Simulation summary

At the PET-MAD-S 1.6 (machine-learned potential) level, Cs2LiAg3F6 [C2] shows an average volume per atom of 17.7 Å³/atom. At the GGA-PBEsol level, V3Re [Fm-3m, no. 225] shows an average volume per atom of 13.2 Å³/atom. According to GFN1-xTB (tight binding), Pb3SeTe2 [Immm, no. 71] (+2% (001) biaxial strain) has an average volume per atom of 29.4 Å³/atom. At the r²SCAN level, NaLiTeO4 [I-4, no. 82] shows an average volume per atom of 16.1 Å³/atom.